DFT results

the gas-phase dissociative ionization e⁻ + SnMe3(OSiH3) → SnMe2(OSiH3)⁺ + CH3 + 2 e⁻ by ωB97M-V//ωB97X-D3(BJ) (remark: not checked against measurements) => Eth (thermochemical, 0 K) 9.67 eV